r²SCAN run on CuNO3 (R-3c) finished: mean Bader charge (Cu) = 0.99 e, mean Bader charge (N) = 0.83 e, mean Bader charge (O) = -0.61 e
r²SCAN run on monoclinic IrSiSe (No. 14) finished: mean Bader charge (Ir) = -1.13 e, mean Bader charge (Si) = 1.64 e, mean Bader charge (Se) = -0.51 e
r2SCAN+rVV10 run on rhombohedral BaThSb₂ (No. 166) finished: mean Bader charge (Ba) = 1.31 e, mean Bader charge (Th) = 1.87 e, mean Bader charge (Sb) = -1.59 e
r2SCAN+rVV10 run on orthorhombic Ba₃Al₂Sb₄ (No. 62) finished: mean Bader charge (Ba) = 1.31 e, mean Bader charge (Al) = 1.67 e, mean Bader charge (Sb) = -1.82 e
r²SCAN run on orthorhombic Sr₆Zn₅Al (No. 65) finished: mean Bader charge (Sr) = 1.24 e, mean Bader charge (Zn) = -1.19 e, mean Bader charge (Al) = -1.46 e
r2SCAN+rVV10 run on orthorhombic Ba₂CuZrSe₅ (No. 36) finished: mean Bader charge (Ba) = 1.43 e, mean Bader charge (Cu) = 0.43 e, mean Bader charge (Zr) = 2.05 e, mean Bader charge (Se) = -1.07 e
r2SCAN+rVV10 run on K6GaBi3 (P21/m) finished: mean Bader charge (K) = 0.73 e, mean Bader charge (Ga) = 0.05 e, mean Bader charge (Bi) = -1.47 e
r²SCAN run on tetragonal Sc₅Fe₂Ag (No. 140) finished: mean Bader charge (Sc) = 1.29 e, mean Bader charge (Fe) = -2.11 e, mean Bader charge (Ag) = -2.22 e
r²SCAN run on BaZn2 (C2/m) finished: mean Bader charge (Ba) = 1.19 e, mean Bader charge (Zn) = -0.59 e
r²SCAN run on Hf5VSi4 (P4/m) finished: mean Bader charge (Hf) = 1.23 e, mean Bader charge (V) = 0.52 e, mean Bader charge (Si) = -1.67 e
r²SCAN run on orthorhombic Ti₆NiRh₅ (No. 71) finished: mean Bader charge (Ti) = 1.40 e, mean Bader charge (Ni) = -0.96 e, mean Bader charge (Rh) = -1.49 e
r2SCAN+rVV10 run on TlCuAsSe3 (P21/m) finished: mean Bader charge (Tl) = 0.57 e, mean Bader charge (Cu) = 0.40 e, mean Bader charge (As) = 0.66 e, mean Bader charge (Se) = -0.54 e